Calculations on HfSn$_3$S$_4$Se$_2$Te$_2$ (Cm, monoclinic) with r²SCAN+D3(BJ) yield a shortest Sn–X distance (X in the first shell) of 2.610 Å and a longest Sn–X distance (X = first-shell neighbor) of 2.887 Å. With r2SCAN, we obtain for Sn$_2$Si$_4$GeC (Pm, monoclinic) a shortest Sn–X distance (X in the first shell) of 2.335 Å and a longest Sn–X distance (X = first-shell neighbor) of 2.732 Å. With r2SCAN, we obtain for ordered SnS$_{0.25}$Se$_{0.75}$ (C2/m, monoclinic) a shortest Sn–X distance (X in the first shell) of 2.930 Å and a longest Sn–X distance (X = first-shell neighbor) of 3.010 Å. Calculations on PbSnO$_3$ (C2/m, monoclinic) with r²SCAN+rVV10 yield a shortest Sn–X distance (X in the first shell) of 2.037 Å and a longest Sn–X distance (X = first-shell neighbor) of 2.169 Å.